DFT results

1. Sr3Nb2O8 [R-3m]: DD-RSH-CAM theoretical band gap 7.3 eV
2. Sc-Pt-Au-Ag compound Sc4Pt2AuAg [R-3m, rhombohedral]: HISS theoretical band gap 0.0 eV
3. Cu2ZnSiSe2Te2 [Fmm2, orthorhombic]: HSEsol theoretical band gap 1.0 eV
4. W-Cr compound W7Cr6 [R-3m, rhombohedral]: BEEF-vdW theoretical band gap 0.0 eV
5. AlB2-type MgB2 [P6/mmm], (10-11) surface, 8.5 Å film: hybrid DFT (HSE06) theoretical band gap 0.0 eV [observed: bulk MgB2 (P6/mmm): band gap = 0 eV (a metal, no gap)]
6. Pt-Pd-Cu compound Pt2PdCu3 [P4/mmm, tetragonal], (110) surface plane, 5.8 Å film: hybrid DFT (HSE06) theoretical band gap 0.0 eV
7. Sc-Hf-Ir compound ScHfIr2 [Cmmm, orthorhombic]: HSE03 theoretical band gap 0.0 eV
8. Ba2Ca2Sn2AsP3 [Cm]: hybrid DFT (HSE06) theoretical band gap 1.1 eV
9. Y3Ag8 [C2/m], (100) surface, 9.1 Å film: DFT (r2SCAN) theoretical band gap 0.0 eV
10. gold silver germanide Au6Ag5Ge [C2/m, monoclinic]: DFT (r2SCAN) theoretical band gap 0.0 eV
11. O′3-type Na3SbCo2O6: hybrid DFT (HSE06) (remark: doubtful: the result may owe much to the strain of another method's geometry) theoretical band gap 3.2 eV
12. Mn4AlC2As [P-6m2, hexagonal], (11-20) surface plane, 4.4 Å film: hybrid DFT (HSE06) theoretical band gap 0.0 eV